Simulation summary

Cs4PbCl6 (cesium lead chloride) (R-3c), hole-type charge carriers; HSE06 + spin-orbit coupling (remark: The holes are so heavy that they may hop rather than move in bands, which the calculation assumes); Seebeck coefficient at 900 K (doping 1e+18 per cm³) 760 μV/K; Seebeck coefficient at 900 K (doping 1e+19 per cm³) 562 μV/K; Seebeck coefficient at 900 K (doping 1e+20 per cm³) 362 μV/K; Seebeck coefficient at 900 K (doping 1e+21 per cm³) 150 μV/K